| Formula | Symmetry | Case | Method | Remark | Result |
|---|---|---|---|---|---|
| Ni2InCuSn4 | P-3m1 | - | DFT-r2SCAN | - | elastic stiffness coefficient c33 154.3 GPa; elastic stiffness coefficient c44 44.08 GPa; Hill-averaged Poisson ratio 0.299; polycrystalline longitudinal elastic wave velocity vl 4.175 km/s; polycrystalline shear wave velocity 2.237 km/s; Debye temperature (elastic) 275.1 K |
| VRhCoNi | Pmmm, No. 47 | - | PBEsol+DMFT | - | highest long-lived on-site d-electron moment in the paramagnetic (PM) phase 0.409 Bohr magnetons; highest instantaneous on-site magnetic moment of the d electrons 1.856 Bohr magnetons; quasiparticle mass renormalization 1.605 |
| pyrite-type magnesium ditelluride | Pa-3, No. 205 | - | PBEsol+SOC | doubtful | mh* (harmonic average over directions) 0.501 m0 |
| Ba3FeSn2O9 | P-3m1, No. 164 | -0.8% uniaxial strain along [11-20] | DFT-PBEsol | - | volume per atom 13 Å^3/atom |
| Al3B4Sb5As2 | Imm2 | - | PET-OMAD-S (machine-learned potential) | - | formation energy per atom 0.2 eV atom⁻¹ |
| Si4GeSn3 | P3m1, No. 156 | +1.6% biaxial strain in the (0001) plane, other dimensions held | PET-MAD-S 1.6 (machine-learned potential) | - | E(ε) − E(0) 5.936 meV per atom; direction-averaged in-plane stress σip (positive for tension) 2.221 GPa |
| La2SnBr2 | R-3m | +2% biaxial strain in the (0001) plane | rVV10 | - | volume per atom 37 Å^3/atom |
| MnAlSi | Pnma, No. 62 | - | HSEsol | - | computed minimum direct band gap 2.254 eV |
| SrFeSn2Ge | I4mm | - | optB88-vdW | doubtful: it includes the strain energy of another functional's geometry | formation energy per atom -0.3 eV atom⁻¹ |
| SrCd2Bi2 | P-3m1, No. 164 | - | MACE-MPA-0 (machine-learned potential) | - | bulk modulus K 30 GPa |
| C2Cl4N3P | Cmcm, No. 63 | at 2 GPa | LC-ωPBE | - | computed minimum direct band gap 10.81 eV |
| C8H8BrNO2 | P21 | - | rVV10 | - | formation energy per atom -0.3 eV atom⁻¹ |